Computed values

Formula  Functional  Remark  log10 rate constant (cm3 molecule-1 s-1, 100 °C, high-P limit)  log10 rate constant (cm3 molecule-1 s-1, 200 °C, high-P limit)  log10 rate constant (cm3 molecule-1 s-1, 300 °C, high-P limit)  log10 rate constant (cm3 molecule-1 s-1, 400 °C, high-P limit)
the gas-phase protolysis GeH4 + (CH3)3CNH2 → GeH3NHC(CH3)3 + H2  transition-state theory with Eckart tunneling on r²SCAN-D4//ωB97X-D3(BJ)  the same calculation in ωB97M-V missed its lab check on rates  -38.6  -33.4  -29.9  -27.4
protonolysis reaction WH(O)2Cl(g) + H2(g) → WH2(O)2(g) + HCl(g)  transition-state theory with Eckart tunneling on PBE0-D3(BJ)//ωB97X-D3(BJ)  the same calculation in ωB97M-V missed its lab check on rates  -29.5  -25.9  -23.5  -21.8
the gas-phase protolysis Ta(NH2)3Cl2 + NH3 → Ta(NH2)4Cl + HCl  transition-state theory with Eckart tunneling on ωB97M-V//ωB97X-D3(BJ)  this method missed its lab check on rates  -20.1  -18.7  -17.7  -17.1
BBr2CH2CH3 + Zn(C2H5)2 → BBr(CH2CH3)2 + Zn(C2H5)Br (gas-phase ligand exchange)  transition-state theory with Eckart tunneling on ωB97M-V//ωB97X-D3(BJ)  not checked against measurements; overstated, as the saddle lies below the reactants  -16.6  -16.6  -16.5  -16.4